## Au2CuIn (space group P4/mmm)
r2SCAN-L results
remark: doubtful: it includes the strain energy of another functional's geometry
total energy with respect to the Pmmn structure: 26.30 meV/atom

## Ag3Sn (space group P63/mmc)
MACE-MPA-0 (machine-learned potential) results
total energy with respect to the Pmmn structure: 0.90 meV/atom

## ordered Mg0.5Zn0.5O (space group R-3m)
r²SCAN results
total energy with respect to the Pmmn structure: 0.58 meV/atom

## MoNi3 (space group Pmmm)
LDA (VWN) results
remark: doubtful: it includes the strain energy of another functional's geometry
total energy with respect to the Pmmn structure: 100.8 meV/atom

## PtCu (space group Pm-3m)
LDA results
remark: doubtful: it includes the strain energy of another functional's geometry
total energy with respect to the Pmmn structure: -21.94 meV/atom

## MoCu3 (space group P6_3/mmc)
MACE-MPA-0 (machine-learned potential) results
total energy with respect to the Pmmn structure: 1.47 meV/atom

## Cu2InSn (space group Amm2)
r2SCAN+SOC results
remark: doubtful: it includes the strain energy of another functional's geometry
total energy with respect to the Pmmn structure: 50.15 meV/atom